{"formula": "alpha-cristobalite SiO2 (101) surface, single silanol coverage 4.9 /nm²", "case": "reaction O-Ta(NMe2)4* + O → O-Ta(NMe2)3(NMeCH2)* + OH (hydrogen abstraction by a radical; following O-H* + Ta(NMe2)5 → O-Ta(NMe2)4* + HNMe2; the grafted Ta is bonded to one O of the surface), surface supercell of 1.63 nm²", "xc": "ωB97M-V//r2SCAN+rVV10", "remark": "not checked against measurements; other bonds change too", "ΔE_rxn from the separated reactants to the separated products [eV]": -0.75}
{"formula": "Re(0001) with a terrace O coverage of 1.0 nm⁻²", "case": "etch step *Re + *O → ReO(g) (the Re is an adatom, and takes O from the terrace), cell area 1.05 nm²", "xc": "rev-vdW-DF2//r2SCAN+rVV10", "remark": "not checked against measurements", "surface reaction energy before product desorption [eV]": 1.08, "reaction energy to the adsorbed product in its lowest form found [eV]": 0.82}
{"formula": "loss of one H atom from adsorbed CH3OH to the Ru(0001) surface, leaving CH3O* and H*, at a CO precoverage of 5.9 per nm²", "case": "A = 1.02 nm²", "xc": "optB88-vdW//rev-vdW-DF2", "remark": "not checked against measurements", "reaction energy for separately adsorbed reactants and products [eV]": -0.41}
{"formula": "amorphous Si3N4 with 4.3 NH2 and 4.3 NH per nm²", "case": "etch step (*N)2(*NH)Si(OH) + H2O(g) + H2O(g) → (*N)2Si(OH)2···*NH2 + H2O(g) (H2O adding across the Si-N back bond (to *NH), with a second H2O as the proton's relay), at the Si that starts bonded to O at 1.64, N at 1.71, N at 1.79 and N at 1.86 Å, 1.16 nm² cell", "xc": "r2SCAN+rVV10", "remark": "not checked against measurements; its edge-sharing tetrahedra may be unusually reactive; one patch of a glass that a learned potential made; one site of one small amorphous model; other bonds change too; the surface is metastable, as it has a lower form", "ΔE (separated reactants → separated products) [eV]": -2.54, "energy change on forming the adsorbed products from the separated reactants [eV]": -3.26, "energy required to desorb the volatile reaction product [eV]": 0.72}
{"formula": "dissociation of adsorbed Co(CH3N(CH3)CH2CHN(CH3)CH3)Cl2 into adsorbed CoCl2 and adsorbed CH3N(CH3)CH2CHN(CH3)CH3 on Co/Si-terminated CoSi2(110)", "xc": "r2SCAN+rVV10//rev-vdW-DF2", "remark": "this method puts whole depositions too far uphill", "reaction energy for separately adsorbed reactants and products [eV]": -0.76}
{"formula": "reaction Hf(NH3)CpCl3* → Hf(NH3)CpCl2* + Cl* on Hf/N-terminated HfN(100)", "xc": "optB88-vdW//rev-vdW-DF2", "remark": "this method puts whole depositions too far uphill; an adsorbate's ring lies on the surface, and has nearly left its metal", "reaction energy for separately adsorbed reactants and products [eV]": 0.59}
{"formula": "elementary step Ru(CH3)Cl3* + H* → RuCl3* + CH4* on Al/Ru-terminated RuAl(110)", "xc": "RPBE//rev-vdW-DF2", "remark": "this method puts whole depositions too far uphill", "reaction energy for separately adsorbed reactants and products [eV]": 0.44}
{"formula": "CH2C(CH)CH2(a) → CH2CCH(a) + CH2(a) at the Al-terminated Ni2Al3(10-11) surface", "xc": "rev-vdW-DF2", "remark": "not checked against measurements", "reaction energy for separately adsorbed reactants and products [eV]": -0.02}
{"formula": "Al(CH3)2(a) → Al(CH3)(a) + CH3(a) on the rhodium (100) surface", "xc": "r2SCAN+rVV10//rev-vdW-DF2", "remark": "this method puts whole depositions too far uphill", "reaction energy for separately adsorbed reactants and products [eV]": -0.71}
{"formula": "the reaction COOH* → CO2* + H* on Ir(100)", "xc": "r2SCAN+rVV10//rev-vdW-DF2", "remark": "not checked against measurements", "reaction energy for separately adsorbed reactants and products [eV]": 0.10}
{"formula": "surface reaction HF* + O* → OH* + F* on the Pt(111) surface", "xc": "RPBE//rev-vdW-DF2", "remark": "not checked against measurements", "reaction energy for separately adsorbed reactants and products [eV]": 0.63}
{"formula": "dissociation of adsorbed Cu(CH3CH(CH2)CH3) into adsorbed Cu and adsorbed CH3CH(CH2)CH3 on Al/Cu-terminated θ-CuAl2(101)", "xc": "r2SCAN+rVV10//rev-vdW-DF2", "remark": "this method puts whole depositions too far uphill; a bond is so stretched that an adsorbate may be little more than its pieces", "reaction energy for separately adsorbed reactants and products [eV]": -0.21}
{"formula": "pristine α-Al2O3(0001)", "case": "reaction AlMe2* → AlMe* + Me* (further dissociation; following AlMe3 → AlMe2* + Me*; the grafted Al is bonded to three O of the surface), surface supercell of 1.37 nm²", "xc": "ωB97M-V//r2SCAN+rVV10", "remark": "not checked against measurements; other bonds change too", "energy of the products relative to the reactants [eV]": -0.39}
{"formula": "the reaction CH3CH2OH* → CH3CHOH* + H* on Mo(110) precovered with 4.5 N(CH3)2 per nm²", "case": "1.12 nm² cell", "xc": "optB88-vdW//rev-vdW-DF2", "remark": "not checked against measurements; the layer rearranges into a higher form than its reference, and a lower one may exist", "reaction energy for separately adsorbed reactants and products [eV]": -0.12}
{"formula": "amorphous SnO2", "case": "reaction Sn-O + HCl → Sn-Cl + H-O of one molecule with one Sn-O bond, at one 2.07 Å bond picked as typical, with the attacked Sn bonded to 5 O, and the leaving O to 3 Sn at angles of 113° and 128° to the bond", "xc": "rev-vdW-DF2 on r2SCAN+rVV10 geometries", "remark": "the same calculation in r2SCAN+rVV10 missed its lab check on reaction energies; a learned potential made the glass; other bonds change too; the search is unsure in glasses with a metal; the molecule falls apart with no barrier; the attacked bond doesn't fully break; includes a lasting rearrangement of the glass", "reaction energy relative to the gas-phase molecule and the pristine glass (negative = exothermic) [eV]": 2.64}
{"formula": "reaction SiH4* → SiH3* + H* on Ni-terminated δ-Ni2Si(100) (axes b < a < c) precovered with 5.7 CO per nm²", "case": "A = 1.05 nm²", "xc": "optB88-vdW//rev-vdW-DF2", "remark": "not checked against measurements; the layer rearranges into a higher form than its reference, and a lower one may exist; it may split as it lands", "reaction energy for separately adsorbed reactants and products [eV]": 0.06}